* orthorhombic ordered Hf₀.₅Zr₀.₅OSe (Pmm2, #25), under 5 GPa: PBEsol (remark: doubtful) mean electronic relative permittivity 10.85, long-wavelength refractive index (mean over directions) 3.293
* orthorhombic Ag₂SnTiTe₄ (Fmm2, #42): PET-OMat-S (machine-learned potential) formation energy -0.28 eV/atom
* Ni2GeO4 (Fd-3m), +3% uniaxial strain along [110]: HSE06 computed band gap 3.77 eV
* monoclinic TaPt₃Se₈ (C2/m, #12): r2SCAN density of states within about 0.4 eV of the Fermi level 0.262 states/eV per atom
* cubic Ti₃Sn (Pm3̄m, #221), under biaxial strain of +0.8% in the (001) plane: HSE06 (remark: doubtful: the average over energy may be far from the value at the Fermi level itself, and can even change the other way) density of states within about 0.2 eV of the Fermi level 0.827 states/eV per atom
* BaMoS4 (I41/a), +1.6% biaxial strain in the (001) plane: HSE06 strain normal to the (001) plane -1.685 %
* Ag4TeF2 (I4/mmm): rev-vdW-DF2 formation energy -0.41 eV/atom
* tetragonal UAg₂Si₂ (P4/nmm, #129): PBEsol net magnetic moment 0.49 μB/atom
* MoF6 (Im-3m), at 6 GPa: GW (G₀W₀@PBE) computed smallest direct gap 8.213 eV
* monoclinic Si₄C₃Ge (Pm, #6): r2SCAN density of states within about 0.2 eV of the Fermi level 0.093 states/eV per atom
* monoclinic Y₆AsBi₃Sb₂ (C2, #5), ε = +3% along [100], all other strain components zero: r2SCAN density of states within about 0.4 eV of the Fermi level 0.125 states/eV per atom, energy relative to the unstrained cell 8.827 meV/atom, uniaxial stress, positive in tension 3.132 GPa
* tetragonal ZrAgGe₂ (P4/nmm, #129): SCAN (remark: doubtful) density of states within about 0.2 eV of the Fermi level 0.446 states/eV per atom